First-principles data

Calculations on tetragonal YNiC (P4<sub>2</sub>/mmc) with r2SCAN yield an interband ε2 (3 eV) of 10 and an interband ε2 (5 eV) of 5.2.
Calculations on Pb2TeI2 (P-3m1) with r²SCAN shifted to the HSE06 gap + SOC yield a calculated onset above band gap of 0.08 eV, an onset of direct absorption at 10 per μm of 2.04 eV, a direct absorption at 589 nm of 15 per μm and an efficiency of an ideal solar cell 0.5 μm thick by direct absorption of 30.3 %.